crystal  symmetry  functional  remark  energy of mixing from Al2Ga2STe5 and Al2Ga2SeTe5 in the Cm structure [meV/atom]
Ga4Al4SeSTe10  #1  HSE06  doubtful: it includes the strain energy of another functional's geometry  -0.383